According to GGA-PBEsol, tetragonal Ti$_2$YS$_4$I (P4/mmm) has a DOS near E$_F$ (about ±0.2 eV) of 0.495 states/eV per atom, a polycrystalline shear modulus in the Voigt-Reuss-Hill approximation of 30.98 GPa, a Young's modulus (Voigt–Reuss–Hill average) of 80.03 GPa, an elastic stiffness constant C$_{11}$ of 174.5 GPa, an elastic stiffness constant C$_{12}$ of 63.38 GPa and an elastic stiffness constant C$_{13}$ of 16.58 GPa.